Calculated properties

CeSm5N6 (C2/m, No. 12) / r2SCAN / energy above hull (E_hull): 0.0 meV atom⁻¹
Ag3In8Ga (Pm-3m, No. 221) / r2SCAN / energy above hull (E_hull): 3 meV atom⁻¹
CoAlF5 (Immm) / r²SCAN+U / energy above hull (E_hull): 42 meV atom⁻¹ / theoretical density: 3.71 g/cm^3
CsVMo2O8 (P-3m1, No. 164) / r²SCAN+U / energy above hull (E_hull): 5 meV atom⁻¹
SbTe3O8 (Ia-3) / r2SCAN / energy above hull (E_hull): 74 meV atom⁻¹ / energy of cohesion: 3.77 eV/atom / theoretical density: 5.66 g/cm^3 / formation energy per atom including spin-orbit coupling: -1.075 eV/atom
Y2CoFeO6 (C2/m) / r²SCAN+U / energy above hull (E_hull): 49 meV atom⁻¹ / theoretical density: 5.97 g/cm^3
ordered V2Ga0.5Al0.5 (P4/mmm, No. 123) / r2SCAN / energy above hull (E_hull): 65 meV atom⁻¹
Zr3VZn8 (R3m, No. 160) / r2SCAN / energy above hull (E_hull): 3 meV atom⁻¹
La2CuCoO6 (P21/c, No. 14) / r²SCAN+U / energy above hull (E_hull): 4 meV atom⁻¹ / theoretical density: 7.04 g/cm^3
MnRuP (Pm, No. 6) / r2SCAN / energy above hull (E_hull): 250 meV atom⁻¹ / energy of cohesion: 4.73 eV/atom / DOS at the Fermi level: 0.45 per eV per atom / unenhanced Sommerfeld coefficient γ: 3.15 mJ/(mol K²) / theoretical density: 8.02 g/cm^3
AuNp2I8 (P-1, No. 2) / r²SCAN+rVV10 / energy above hull (E_hull): 57 meV atom⁻¹
V2GaAl2 (C2/c, No. 15) / r2SCAN / energy above hull (E_hull): 95 meV atom⁻¹
TiMnFe (Imma, No. 74) / r2SCAN / energy above hull (E_hull): 23 meV atom⁻¹
Sm2BiHO (I-4m2, No. 119) / r2SCAN / energy above hull (E_hull): 9 meV atom⁻¹ / formation energy per atom including spin-orbit coupling: -1.898 eV/atom
In6Ga3Sn (R32) / r2SCAN / energy above hull (E_hull): 83 meV atom⁻¹
NpS2I2 (C2/m, No. 12) / r²SCAN+rVV10 / energy above hull (E_hull): 11 meV atom⁻¹